Simulation summary

Task: estimate the GGA-PBE result for ferroelectric orthorhombic hafnium oxide (remark: doubtful: it includes the strain energy of another functional's geometry).
Answer: ΔE (vs. P21/c phase) 26.48 meV/atom